In-Ga-O in the amorphous phase (In:Ga at. ratio 1:5), Ga atom (neighbours O at 1.88, 1.88, 1.96 and 2.00 Å; nearest metal In at 3.00 Å; 2.04 Å from the defect) at an O vacancy (charge +1; the missing O was bonded to 1 In and 2 Ga; nearest metals In at 2.0 Å, Ga at 2.0 Å, Ga at 3.1 Å, Ga at 3.1 Å and Ga at 3.5 Å) by HSE06 on r²SCAN geometries (remark: not checked against measurements; a learned potential made the glass; this method's Ga and In couplings were 30 to 70% too small in two measured radicals; the isotropic part lacks core polarization; this form is never the stable one in HSE06) -> isotropic hyperfine parameter for ⁶⁹Ga 989 MHz, ⁶⁹Ga principal hyperfine coupling (smallest in magnitude) 949 MHz, intermediate-magnitude principal value of the ⁶⁹Ga hyperfine tensor 951 MHz, principal value of A(⁶⁹Ga) with the largest magnitude 1067 MHz
amorphous Ga-Zn oxide (Ga:Zn = 5:1), Ga atom (neighbours O at 1.81, 1.82, 1.84 and 1.92 Å; nearest metal Ga at 2.95 Å; 2.69 Å from the defect) at an O vacancy holding two H (charge +1; as unbonded H and H on metal; the missing O was bonded to 3 Ga; nearest metals Ga at 1.7 Å, Ga at 2.1 Å, Ga at 2.5 Å, Ga at 3.0 Å and Ga at 3.4 Å) by r2SCAN meta-GGA (remark: a learned potential made the glass; this method's Ga and In couplings were 30 to 70% too small in two measured radicals; the isotropic part lacks core polarization; this form is never the stable one in HSE06) -> isotropic hyperfine parameter for ⁶⁹Ga -33.8 MHz, ⁶⁹Ga principal hyperfine coupling (smallest in magnitude) -32.9 MHz, intermediate-magnitude principal value of the ⁶⁹Ga hyperfine tensor -33.9 MHz, principal value of A(⁶⁹Ga) with the largest magnitude -34.4 MHz
Ga-Zn-O in the amorphous phase (Ga:Zn at. ratio 2:1), Ga atom (neighbours O at 1.86, 1.88 and 1.91 Å; nearest metal Zn at 2.81 Å; 1.92 Å from the defect) with the most spin in its sphere at an O vacancy (charge +1; the missing O was bonded to 2 Ga and 1 Zn; nearest metals Ga at 1.9 Å, Zn at 2.3 Å, Ga at 2.4 Å, Ga at 2.9 Å and Ga at 3.3 Å) by LAK on r²SCAN geometries (remark: not checked against measurements; a learned potential made the glass; the isotropic part lacks core polarization; this form is never the stable one in HSE06) -> isotropic hyperfine parameter for ⁶⁹Ga 2695 MHz, ⁶⁹Ga principal hyperfine coupling (smallest in magnitude) 2619 MHz, intermediate-magnitude principal value of the ⁶⁹Ga hyperfine tensor 2621 MHz, principal value of A(⁶⁹Ga) with the largest magnitude 2844 MHz
amorphous In-Ga-Zn-O (In:Ga:Zn = 1:2:1), Ga atom (neighbours O at 1.81, 1.84, 1.86 and 1.89 Å; nearest metal Ga at 3.01 Å; 3.99 Å from the defect) at an O vacancy (charge +1; the missing O was bonded to 3 Ga; nearest metals Ga at 1.7 Å, Ga at 1.9 Å, Ga at 2.6 Å, Ga at 3.4 Å and Zn at 3.4 Å) by LAK on r²SCAN geometries (remark: not checked against measurements; a learned potential made the glass; the isotropic part lacks core polarization; this form is never the stable one in HSE06) -> isotropic hyperfine parameter for ⁶⁹Ga -18.9 MHz, ⁶⁹Ga principal hyperfine coupling (smallest in magnitude) -18.2 MHz, intermediate-magnitude principal value of the ⁶⁹Ga hyperfine tensor -19.1 MHz, principal value of A(⁶⁹Ga) with the largest magnitude -19.5 MHz
amorphous InGaZnO4 with a low mass density of 5.24 g cm⁻³, Ga atom (neighbours O at 1.82, 1.85 and 1.87 Å; nearest metal Zn at 2.81 Å; 1.49 Å from the defect) with the most spin in its sphere at an O vacancy (charge +1; the missing O was bonded to 1 In, 1 Ga and 1 Zn; nearest metals Ga at 1.5 Å, Zn at 2.0 Å, In at 2.4 Å, Zn at 3.0 Å and In at 3.6 Å) by HSE06 on r²SCAN geometries (remark: not checked against measurements; a learned potential made the glass; this method's Ga and In couplings were 30 to 70% too small in two measured radicals; the isotropic part lacks core polarization; this form is never the stable one in HSE06) -> isotropic hyperfine parameter for ⁶⁹Ga 1586 MHz, ⁶⁹Ga principal hyperfine coupling (smallest in magnitude) 1517 MHz, intermediate-magnitude principal value of the ⁶⁹Ga hyperfine tensor 1519 MHz, principal value of A(⁶⁹Ga) with the largest magnitude 1723 MHz
In-Ga-O in the amorphous phase (In:Ga at. ratio 1:1), Ga atom (neighbours O at 1.83, 1.84 and 1.92 Å; nearest metal Ga at 3.22 Å; 1.9 Å from the defect) with the most spin in its sphere at an O vacancy (charge +1; the missing O was bonded to 3 Ga; nearest metals Ga at 1.9 Å, Ga at 2.2 Å, Ga at 2.2 Å, Ga at 3.3 Å and In at 3.3 Å) by HSE06 on r²SCAN geometries (remark: not checked against measurements; a learned potential made the glass; it may ionize in a larger cell; this method's Ga and In couplings were 30 to 70% too small in two measured radicals; the isotropic part lacks core polarization; this form is never the stable one in HSE06) -> isotropic hyperfine parameter for ⁶⁹Ga 1917 MHz, ⁶⁹Ga principal hyperfine coupling (smallest in magnitude) 1859 MHz, intermediate-magnitude principal value of the ⁶⁹Ga hyperfine tensor 1861 MHz, principal value of A(⁶⁹Ga) with the largest magnitude 2032 MHz
Ga-Zn-O in the amorphous phase (Ga:Zn at. ratio 1:2), Ga atom (neighbours O at 1.82, 1.84, 1.88 and 1.88 Å; nearest metal Ga at 2.83 Å; 4.14 Å from the defect) at an O vacancy (charge +1; the missing O was bonded to 1 Ga and 2 Zn; nearest metals Ga at 1.8 Å, Zn at 2.1 Å, Zn at 2.3 Å, Zn at 3.2 Å and Ga at 3.4 Å) by HSE06 on r²SCAN geometries (remark: not checked against measurements; a learned potential made the glass; it may ionize in a larger cell; this method's Ga and In couplings were 30 to 70% too small in two measured radicals; the isotropic part lacks core polarization; this form is never the stable one in HSE06) -> isotropic hyperfine parameter for ⁶⁹Ga 92.0 MHz, ⁶⁹Ga principal hyperfine coupling (smallest in magnitude) 89.0 MHz, intermediate-magnitude principal value of the ⁶⁹Ga hyperfine tensor 90.0 MHz, principal value of A(⁶⁹Ga) with the largest magnitude 97.0 MHz
Ga-Zn-O in the amorphous phase (Ga:Zn at. ratio 1:1), Ga atom (neighbours O at 1.84, 1.90 and 1.91 Å; nearest metal Zn at 2.74 Å; 1.82 Å from the defect) with the most spin in its sphere at an O vacancy (charge +1; the missing O was bonded to 2 Ga and 1 Zn; nearest metals Zn at 1.5 Å, Ga at 1.8 Å, Ga at 3.0 Å, Ga at 3.1 Å and Ga at 3.3 Å) by LAK on r²SCAN geometries (remark: not checked against measurements; a learned potential made the glass; the isotropic part lacks core polarization; this form is never the stable one in HSE06) -> isotropic hyperfine parameter for ⁶⁹Ga 2291 MHz, ⁶⁹Ga principal hyperfine coupling (smallest in magnitude) 2223 MHz, intermediate-magnitude principal value of the ⁶⁹Ga hyperfine tensor 2225 MHz, principal value of A(⁶⁹Ga) with the largest magnitude 2426 MHz
In-Ga-O in the amorphous phase (In:Ga at. ratio 2:1), metal with the most spin at an O vacancy (charge +1) by LAK on r²SCAN geometries (remark: not checked against measurements; a learned potential made the glass; the isotropic part lacks core polarization; such forms are almost never the stable ones; most sites may ionize in a larger cell) -> isotropic ⁶⁹Ga hyperfine coupling (mean over 6 sites where that is Ga) 1814 MHz, isotropic ⁶⁹Ga hyperfine coupling (lowest of 6 sites where that is Ga) 1183 MHz, isotropic ⁶⁹Ga hyperfine coupling (highest of 6 sites where that is Ga) 2661 MHz, scatter (1σ) of the isotropic ⁶⁹Ga hyperfine coupling (over 6 sites where that is Ga) 588 MHz
amorphous Ga2O3, Ga atom (neighbours O at 1.86, 1.93, 1.93 and 1.99 Å; nearest metal Ga at 2.90 Å; 1.85 Å from the defect) at an O vacancy (charge +1; the missing O was bonded to 3 Ga; nearest metals Ga at 1.8 Å, Ga at 1.8 Å, Ga at 2.8 Å, Ga at 3.1 Å and Ga at 3.6 Å) by LAK on r²SCAN geometries (remark: not checked against measurements; a learned potential made the glass; the isotropic part lacks core polarization; this form is never the stable one in HSE06) -> isotropic hyperfine parameter for ⁶⁹Ga 820 MHz, ⁶⁹Ga principal hyperfine coupling (smallest in magnitude) 785 MHz, intermediate-magnitude principal value of the ⁶⁹Ga hyperfine tensor 786 MHz, principal value of A(⁶⁹Ga) with the largest magnitude 889 MHz
Ga-Zn-O in the amorphous phase (Ga:Zn at. ratio 1:5), Ga atom (neighbours O at 1.83, 1.84 and 1.89 Å; nearest metal Zn at 2.96 Å; 1.78 Å from the defect) with the most spin in its sphere at an O vacancy (charge +1; the missing O was bonded to 1 Ga and 2 Zn; nearest metals Ga at 1.8 Å, Zn at 1.9 Å, Zn at 2.6 Å, Zn at 2.8 Å and Zn at 2.9 Å) by LAK on r²SCAN geometries (remark: not checked against measurements; a learned potential made the glass; the isotropic part lacks core polarization; this form is never the stable one in HSE06) -> isotropic hyperfine parameter for ⁶⁹Ga 1739 MHz, ⁶⁹Ga principal hyperfine coupling (smallest in magnitude) 1670 MHz, intermediate-magnitude principal value of the ⁶⁹Ga hyperfine tensor 1671 MHz, principal value of A(⁶⁹Ga) with the largest magnitude 1875 MHz
amorphous In-Ga-Zn oxide (In:Ga:Zn = 1:3:2), Ga atom (neighbours O at 1.78, 1.84, 1.84 and 1.95 Å; nearest metal Zn at 2.95 Å; 4.88 Å from the defect) at an O vacancy (charge +1; the missing O was bonded to 1 In and 2 Ga; nearest metals Ga at 1.8 Å, Ga at 1.9 Å, In at 2.7 Å, Zn at 3.4 Å and In at 3.5 Å) by HSE06 on r²SCAN geometries (remark: not checked against measurements; a learned potential made the glass; this method's Ga and In couplings were 30 to 70% too small in two measured radicals; the isotropic part lacks core polarization; this form is never the stable one in HSE06) -> isotropic hyperfine parameter for ⁶⁹Ga 23.6 MHz, ⁶⁹Ga principal hyperfine coupling (smallest in magnitude) 20.6 MHz, intermediate-magnitude principal value of the ⁶⁹Ga hyperfine tensor 21.1 MHz, principal value of A(⁶⁹Ga) with the largest magnitude 29.1 MHz
amorphous In-Ga-Zn oxide (In:Ga:Zn = 1:3:6), Ga atom (neighbours O at 1.85, 1.91 and 1.92 Å; nearest metal Ga at 3.11 Å; 1.71 Å from the defect) with the most spin in its sphere at an O vacancy (charge +1; the missing O was bonded to 1 In, 2 Ga and 1 Zn; nearest metals Ga at 1.7 Å, Zn at 2.2 Å, In at 2.6 Å, Ga at 2.8 Å and Ga at 3.1 Å) by r2SCAN meta-GGA (remark: not checked against measurements; a learned potential made the glass; this method's Ga and In couplings were 30 to 70% too small in two measured radicals; the isotropic part lacks core polarization; this form is never the stable one in HSE06) -> isotropic hyperfine parameter for ⁶⁹Ga 2292 MHz, ⁶⁹Ga principal hyperfine coupling (smallest in magnitude) 2231 MHz, intermediate-magnitude principal value of the ⁶⁹Ga hyperfine tensor 2234 MHz, principal value of A(⁶⁹Ga) with the largest magnitude 2412 MHz
amorphous In-Ga-Zn-O (In:Ga:Zn = 1:4:1), Ga atom (neighbours O at 1.82, 1.84 and 1.85 Å; nearest metal Zn at 3.04 Å; 1.84 Å from the defect) with the most spin in its sphere at an O vacancy (charge +1; the missing O was bonded to 3 Ga; nearest metals Ga at 1.8 Å, Ga at 2.0 Å, Ga at 2.2 Å, Zn at 2.9 Å and Ga at 2.9 Å) by LAK on r²SCAN geometries (remark: not checked against measurements; a learned potential made the glass; it may ionize in a larger cell; the isotropic part lacks core polarization; this form is never the stable one in HSE06) -> isotropic hyperfine parameter for ⁶⁹Ga 2108 MHz, ⁶⁹Ga principal hyperfine coupling (smallest in magnitude) 2042 MHz, intermediate-magnitude principal value of the ⁶⁹Ga hyperfine tensor 2043 MHz, principal value of A(⁶⁹Ga) with the largest magnitude 2240 MHz
amorphous In-Ga-Zn-O (In:Ga:Zn = 2:1:2), Ga atom (neighbours O at 1.88, 1.91 and 1.94 Å; nearest metal In at 2.99 Å; 1.81 Å from the defect) with the most spin in its sphere at an O vacancy holding one H (charge 0; as H on metal; the missing O was bonded to 3 In and 1 Ga; nearest metals Ga at 1.8 Å, In at 2.4 Å, In at 2.5 Å, In at 2.6 Å and Ga at 3.4 Å) by HSE06 on r²SCAN geometries (remark: not checked against measurements; a learned potential made the glass; it may ionize in a larger cell; this method's Ga and In couplings were 30 to 70% too small in two measured radicals; the isotropic part lacks core polarization; this form is never the stable one in HSE06) -> isotropic hyperfine parameter for ⁶⁹Ga 3689 MHz, ⁶⁹Ga principal hyperfine coupling (smallest in magnitude) 3608 MHz, intermediate-magnitude principal value of the ⁶⁹Ga hyperfine tensor 3609 MHz, principal value of A(⁶⁹Ga) with the largest magnitude 3850 MHz